1. Ni_3 on single-layer MoTe₂, energetically preferred flat adsorption geometry: r2SCAN+rVV10 (remark: an atom lies within the surface; the flat form isn't level) minimum intra-cluster Ni-Ni bond length 2.49 angstrom, shortest distance to a surface Mo atom 2.36 angstrom, net atomic charge summed over the cluster, Bader method -0.49 e, net spin magnetization of the cluster by Hirshfeld partitioning 0.0 Bohr magnetons, adhesion energy of the cluster to the support, without cluster relaxation energy (positive = attractive) 7.83 eV